DFT results

compound, space group, case, theory, E_vac − E_VBM [eV]
(120)-oriented tetragonal Hg10PbGe4Te20 surface, "I-4, No. 82", -, r2SCAN, 5.0
(112)-oriented orthorhombic FeAsO4 surface, "Cmcm, No. 63", -, r2SCAN+U, 7.9
Tl2GeO3, C2/c, (110) surface, r2SCAN, 5.2
Cs3ScAs2, Ibam, (010) surface, r2SCAN, 1.5
InGa3Sb3As, P63mc, (10-10) surface, r2SCAN, 4.7
(0001)-oriented hexagonal Hf2ScCuN4 surface, "P63/mmc, No. 194", -, r2SCAN, 4.7
(001)-oriented monoclinic Rb2Ge2SiO7 surface, "P21, No. 4", -, r2SCAN+rVV10, 3.6
(100)-oriented tetragonal TiGaO3F surface, "P4/m, No. 83", -, r2SCAN, 8.0
(110)-oriented orthorhombic NaSi2N3 surface, "Cmc21, No. 36", -, r2SCAN, 4.5
CuAlTe2, I-42d, (110) surface, r2SCAN, 5.2
(0001)-oriented trigonal CdMg2As2 surface, "P-3m1, No. 164", -, r2SCAN, 4.5
(0001)-oriented trigonal Zn4Sb2O9 surface, "P-3c1, No. 165", -, r2SCAN, 6.6